First-principles data

Task: estimate the r²SCAN result for an O atom (bonded to 1 In, 1 Ga and 2 Zn; to 1 Ga and 2 Zn without the defect; 3.55 Å from the defect) at an O vacancy (charge +2; the missing O was bonded to 1 Ga and 3 Zn; nearest metals Zn at 2.1 Å, Zn at 2.1 Å, Ga at 2.1 Å, Zn at 2.3 Å and Ga at 3.1 Å) in InGaZnO<sub>4</sub> (amorphous) (remark: such values missed their lab check; a learned potential made the glass; the sign means little, as η is near 1).
Answer: ¹⁷O C_Q 1.75 MHz and EFG asymmetry parameter η 0.98